Calculated properties

| Formula | Space group | Functional | Pressure coefficient of the HSE06 band gap [meV per GPa] | Volume deformation potential aV of the HSE06 bandgap [eV] |
|---|---|---|---|---|
| LiSrN | P42/mmc | HSE06, on r²SCAN's cells | 16.2 | -0.94 |